Calculated properties

With SevenNet-0 (machine-learned potential), we obtain for NiAs-type VP(10-10) (10.7 Å thick layer) a specific surface energy of 1.24 J m⁻². With PET-OMat-S (machine-learned potential), we obtain for VTaNbC3(010) (space group Imm2) (4.4 Å thick layer) a specific surface energy of 1.34 J m⁻². With r2SCAN, we obtain for alpha-cristobalite-like CO2(101) (9.9 Å thick layer) a specific surface energy of -0.11 J m⁻². Calculations on LaNi2SnSi(100) (space group I4mm) (8.5 Å thick layer) with MACE-MPA-0 (machine-learned potential) yield a specific surface energy of 1.11 J m⁻². Calculations on InAl4Sb5(11-20) (space group R3m) (4.5 Å thick layer) with PET-OMat-S (machine-learned potential) yield a specific surface energy of 0.41 J m⁻². Calculations on zinc-blende CdSe(110) (space group F-43m) (12.9 Å thick layer) with BLYP+D3(BJ) yield a specific surface energy of 0.61 J m⁻². Calculations on L12 PtNi3(111) (4.2 Å thick layer) with PBE yield a specific surface energy of 1.76 J m⁻². With PET-OMat-S (machine-learned potential), we obtain for TiMoN2(10-10) (space group P-3m1) (7.3 Å thick layer) a specific surface energy of 1.67 J m⁻². Calculations on a (110) slab of tiemannite (HgSe) (17.4 Å thick layer) with PBEsol yield a specific surface energy of 0.20 J m⁻². Calculations on CrFeSb2(10-10) (space group P-3m1) (6.8 Å thick layer) with PBEsol yield a specific surface energy of 1.35 J m⁻². With SevenNet-l3i5 (machine-learned potential), we obtain for Hf2TiC3(010) (space group Immm) (9.0 Å thick layer) a specific surface energy of 1.89 J m⁻². Calculations on the (100) surface of LiCuO (space group I4/mmm) (8.5 Å film) with PET-OMat-S (machine-learned potential) yield a specific surface energy of 2.31 J m⁻². With LDA, we obtain for the (001) surface of CoPdGe2 (space group P21) (9.7 Å film) (remark: doubtful: it includes the strain energy of another functional's geometry) a specific surface energy of 1.09 J m⁻². With r2SCAN, we obtain for Ru2FePb(110) (space group Fm-3m) (6.6 Å thick layer) (remark: doubtful) a specific surface energy of 1.58 J m⁻². With vdW-DF2, we obtain for the (11-20) surface of InGaN2 (space group P3m1) (5.0 Å film) (remark: doubtful: it includes the strain energy of another functional's geometry) a specific surface energy of 1.29 J m⁻². With PBEsol, we obtain for Si9C(100) (space group Imm2) (3.7 Å thick layer) a specific surface energy of 1.11 J m⁻². With PET-OMat-S (machine-learned potential), we obtain for Li2FeNiO4(100) (space group I-4m2) (3.9 Å thick layer) a specific surface energy of 0.63 J m⁻². With PBE, we obtain for the (001) surface of Sr2AgO4 (space group I4/mmm) (6.2 Å film) (remark: doubtful) a specific surface energy of 0.65 J m⁻². Calculations on Ga2Al3PSb4(11-20) (space group R3m) (6.4 Å thick layer) with r2SCAN yield a specific surface energy of 0.64 J m⁻². With RPBE, we obtain for WGeSi(100) (space group I4mm) (8.2 Å thick layer) (remark: doubtful: it includes the strain energy of another functional's geometry) a specific surface energy of 2.08 J m⁻². Calculations on Te8S(100) (space group C2) (14.7 Å thick layer) with PBEsol yield a specific surface energy of 0.21 J m⁻². Calculations on cotunnite-type CaH2(010) (space group Pnma) (7.1 Å thick layer) with LDA (remark: doubtful: it includes the strain energy of another functional's geometry) yield a specific surface energy of 0.84 J m⁻². With BLYP, we obtain for Rh2O3(II)-type In2O3(010) (8.3 Å thick layer) (remark: doubtful: it includes the strain energy of another functional's geometry) a specific surface energy of 1.10 J m⁻². With LDA, we obtain for Pb3Sn2S5(010) (space group C2/m) (5.8 Å thick layer) a specific surface energy of 0.22 J m⁻².